Computed values

Formula	System	Method	Remark	Result
gas-phase reaction LaBr3 → LaBr2 + Br	-	ωB97M(2)//PBE0-D3(BJ)	not checked against measurements	bond strength as the dissociation enthalpy at T = 298 K 453.5 kJ mol⁻¹
gas-phase reaction Ir(hfac)(cod) → Ir(hfac) + cod	cod: 1,5-cyclooctadiene, hfac: hexafluoroacetylacetonato	r2SCAN-D4//PBE0-D3(BJ)	not checked against measurements	bond strength as the dissociation enthalpy at T = 298 K 496.5 kJ mol⁻¹
gas-phase reaction Ir(hfac)(CO)2 → Ir(CO)2 + hfac	hfac: hexafluoroacetylacetonato	r2SCAN-D4//PBE0-D3(BJ)	not checked against measurements; spin-orbit coupling is treated only roughly	bond strength as the dissociation enthalpy at T = 298 K 464.0 kJ mol⁻¹
gas-phase reaction SiH3F → SiH2F + H	-	PBE0-D3(BJ)	-	bond strength as the dissociation enthalpy at T = 298 K 372.8 kJ mol⁻¹; ΔrS(298 K, 1 bar) 126 J/(mol K)
the gas-phase reaction SnMe2 → SnMe + Me	-	CCSD(T)//PBE0-D3(BJ)	spin-orbit coupling is treated only roughly	bond strength as the dissociation enthalpy at T = 298 K 228.5 kJ mol⁻¹
the gas-phase reaction RuCp(dmpd) → RuCp + dmpd	dmpd: 2,4-dimethylpentadienyl	PBE0-D3(BJ)	not checked against measurements	bond strength as the dissociation enthalpy at T = 298 K 496.5 kJ mol⁻¹; ΔrS(298 K, 1 bar) 221 J/(mol K)
the gas-phase reaction Co(dmap)2 → Co(dmap) + dmap	dmap: 1-dimethylamino-2-propoxo	ωB97M-V//PBE0-D3(BJ)	not checked against measurements	bond strength as the dissociation enthalpy at T = 298 K 477.0 kJ mol⁻¹; Gibbs free energy of reaction at 298 K and 1 bar 403 kJ mol⁻¹; Gibbs free energy of reaction at 500 K and 1 bar 352 kJ mol⁻¹; Gibbs free energy of reaction at 700 K and 1 bar 302 kJ mol⁻¹
gas-phase reaction ZnH(hmds) → ZnH + hmds	hmds: bis(trimethylsilyl)amido	ωB97M(2)//PBE0-D3(BJ)	not checked against measurements	bond strength as the dissociation enthalpy at T = 298 K 407.6 kJ mol⁻¹
gas-phase reaction SiCl3(OMe) → SiCl3 + OMe	-	ωB97M(2)//PBE0-D3(BJ)	not checked against measurements	bond strength as the dissociation enthalpy at T = 298 K 493.9 kJ mol⁻¹
gas-phase reaction SiCl3(acac) → SiCl2(acac) + Cl	acac: acetylacetonato	PBE0-D3(BJ)	-	bond strength as the dissociation enthalpy at T = 298 K 276.6 kJ mol⁻¹; ΔrS(298 K, 1 bar) 131 J/(mol K)
the gas-phase reaction AlFCl2 → AlFCl + Cl	-	ωB97M(2)//PBE0-D3(BJ)	not checked against measurements	bond strength as the dissociation enthalpy at T = 298 K 479.2 kJ mol⁻¹
the gas-phase reaction BHF2 → BF2 + H	-	ωB97M-V//PBE0-D3(BJ)	not checked against measurements	bond strength as the dissociation enthalpy at T = 298 K 458.3 kJ mol⁻¹; Gibbs free energy of reaction at 298 K and 1 bar 424 kJ mol⁻¹; Gibbs free energy of reaction at 500 K and 1 bar 399 kJ mol⁻¹; Gibbs free energy of reaction at 700 K and 1 bar 374 kJ mol⁻¹
gas-phase reaction SnH3(hmds) → SnH3 + hmds	hmds: bis(trimethylsilyl)amido	r2SCAN-D4//PBE0-D3(BJ)	not checked against measurements	bond strength as the dissociation enthalpy at T = 298 K 305.1 kJ mol⁻¹
gas-phase reaction SiH3(iPr) → SiH3 + iPr	-	CCSD(T)//PBE0-D3(BJ)	-	bond strength as the dissociation enthalpy at T = 298 K 338.8 kJ mol⁻¹
the gas-phase reaction Si(NMe2)3(OMe) → Si(NMe2)3 + OMe	-	r2SCAN-D4//PBE0-D3(BJ)	not checked against measurements	bond strength as the dissociation enthalpy at T = 298 K 466.4 kJ mol⁻¹
the gas-phase reaction WCl5(OH2) → WCl5 + H2O	-	ωB97M-V//PBE0-D3(BJ)	this method missed its lab check; spin-orbit coupling is treated only roughly	bond strength as the dissociation enthalpy at T = 298 K 61.9 kJ mol⁻¹; Gibbs free energy of reaction at 298 K and 1 bar 26 kJ mol⁻¹; Gibbs free energy of reaction at 500 K and 1 bar 1 kJ mol⁻¹; Gibbs free energy of reaction at 700 K and 1 bar -23 kJ mol⁻¹